{"compound": "diffusion of the pair of substitutional Ti and a vacancy on Si sites along the (011) twin boundary in MnP-type NiSi", "method": "r2SCAN meta-GGA", "remark": "not checked against measurements", "segregation energy referenced to the identical defect in bulk NiSi (negative values favor segregation) [eV]": -0.37}